{"compound": "KMgCuSe2", "space_group": "P2/c", "method": "DFT-PBEsol", "remark": "doubtful", "harmonic average of the effective mass of holes over crystal directions [m₀]": 1.126}
{"compound": "CdHgS2", "space_group": "Pna21", "system": "-0.75% biaxial strain in the (001) plane", "method": "DFT-r2SCAN", "harmonic average of the effective mass of holes over crystal directions [m₀]": 0.246, "energy difference ΔE with respect to the unstrained lattice [meV atom⁻¹]": 0.827, "average of the two in-plane principal stresses (tension taken as positive) [GPa]": -0.686}
{"compound": "CO2-III", "space_group": "Cmce", "method": "DFT-r2SCAN", "harmonic average of the effective mass of holes over crystal directions [m₀]": 3.167}
{"compound": "C10H12As2", "space_group": "P-1", "method": "r2SCAN+rVV10", "remark": "doubtful", "harmonic average of the effective mass of holes over crystal directions [m₀]": 3.979}
{"compound": "CdSiP2 chalcopyrite", "system": "-2.4% [110] uniaxial strain, lateral dimensions fixed", "method": "WC", "harmonic average of the effective mass of holes over crystal directions [m₀]": 0.279, "lab value": "unstrained CdSiP2 (chalcopyrite, I-42d): hole mass 0.7 m_e"}
{"compound": "Zr4Pt4SnGeSi2", "space_group": "Pm", "method": "DFT-r2SCAN", "harmonic average of the effective mass of holes over crystal directions [m₀]": 0.465}
{"compound": "coesite (SiO2)", "space_group": "C2/c", "method": "DFT-PBEsol", "harmonic average of the effective mass of holes over crystal directions [m₀]": 3.560}
{"compound": "C4H6N2S2Sn", "space_group": "Pmmn", "method": "r2SCAN+rVV10+SOC", "remark": "doubtful", "harmonic average of the effective mass of holes over crystal directions [m₀]": 4.567}
{"compound": "BaBi2O4", "space_group": "Fd-3m", "system": "lattice fixed to that of BaLu2O4", "method": "TASK", "harmonic average of the effective mass of holes over crystal directions [m₀]": 2.131}
{"compound": "Mg4Nb2Se9", "space_group": "P6_3/m", "method": "DFT-r2SCAN", "harmonic average of the effective mass of holes over crystal directions [m₀]": 0.447}
{"compound": "Cs3TaSe4", "space_group": "I-42m", "method": "DFT-r2SCAN", "harmonic average of the effective mass of holes over crystal directions [m₀]": 2.341}
{"compound": "Bi3AsS3Te3", "space_group": "Pm", "method": "r2SCAN+rVV10", "harmonic average of the effective mass of holes over crystal directions [m₀]": 0.237}